Computed values

* MoPt3Al2 (space group P4/mmm): HSE (remark: without LO-TO splitting) highest zone-center phonon 361 cm-1
* LaIrCuZn (space group R3m), in the SrIrCuZn lattice: HSE (remark: without LO-TO splitting) highest zone-center phonon 217 cm-1
* ordered Cu2Si0.5Ge0.5S3 (space group Cm), in the Cu4SiGeSe6 lattice: r²SCAN (remark: without LO-TO splitting) highest zone-center phonon 461 cm-1
* W2SiC (space group Imm2): HSE (remark: without LO-TO splitting) highest zone-center phonon 531 cm-1
* Sr2Mg3O5 (space group Immm), -0.8% uniaxial strain along [001]: GGA-PBEsol (remark: without LO-TO splitting) highest zone-center phonon 614 cm-1
* B19′ NiTi, shear strain of +3.6% between the [100] and [010] directions: PET-OMat-S (machine-learned potential) (remark: without LO-TO splitting) highest zone-center phonon 245 cm-1
* ordered TiS0.5Se0.5Te (space group P3m1): vdW-DF-C09 (remark: without LO-TO splitting) highest zone-center phonon 342 cm-1
* Sc4MoAl3 (space group I4/mmm): GGA-PBEsol (remark: without LO-TO splitting) highest zone-center phonon 327 cm-1
* YCo3B2 (space group P6/mmm): r²SCAN (remark: without LO-TO splitting) highest zone-center phonon 601 cm-1
* L10 TaIr: SevenNet-l3i5 (machine-learned potential) (remark: without LO-TO splitting) highest zone-center phonon 147 cm-1
* ordered Cd0.6Zn0.4S0.2Te0.8 (space group Cm), -3.6% (010) biaxial strain: PET-MAD-S 1.6 (machine-learned potential) (remark: without LO-TO splitting) highest zone-center phonon 303 cm-1
* Ba2AuP (space group Fm-3m): r²SCAN (remark: without LO-TO splitting) highest zone-center phonon 139 cm-1